Calculated properties

[r2SCAN] tetragonal Mg2 Rh3 Zr1 (space group P4/mmm): shortest Mg–Rh bond length = 2.69 Å, shortest Zr–Rh bond length = 2.75 Å
[r2SCAN] hexagonal Ba1 Nb4 O11 (space group P6_322): principal EFG component Vzz at the Ba site = -6.72 ×10²¹ V/m², EFG asymmetry parameter η at the Ba site = 0.00, modulus of the barium nuclear quadrupole coupling e²Qq/h = 38.4 MHz, maximum barium nuclear quadrupole resonance (NQR) frequency = 19.2 MHz
[r2SCAN+rVV10] monoclinic C2H10F10N2Np2 (space group C2/c): theoretical band gap = 1.45 eV
[r2SCAN] tetragonal Ag1 Nb1 O8 Pa2 (space group I-4): formation energy = -3.08 eV/atom
[r2SCAN] trigonal Nb3 Sb1 V8 (space group P3m1): mean Bader basin volume V_Bader of Nb = 17.0 Å³, mean Bader basin volume V_Bader of V = 13.4 Å³, mean Bader basin volume V_Bader of Sb = 23.4 Å³
[r2SCAN] hexagonal Nb3 S3 Se1 (space group P6_3/m): shortest Nb–S bond length = 2.47 Å, shortest Nb–Se bond length = 2.70 Å
[r2SCAN] monoclinic Al3 Cu2 Sr2 (space group C2/m): principal EFG component Vzz at the Sr site = 8.89 ×10²¹ V/m², EFG asymmetry parameter η at the Sr site = 0.95, modulus of the strontium nuclear quadrupole coupling e²Qq/h = 65.6 MHz, maximum strontium nuclear quadrupole resonance (NQR) frequency = 10.1 MHz, principal EFG component Vzz at the Cu site = 1.93 ×10²¹ V/m², EFG asymmetry parameter η at the Cu site = 0.52
[r2SCAN] tetragonal Fe4 Pt5 V1 (space group P4/mmm): formation energy = -0.40 eV/atom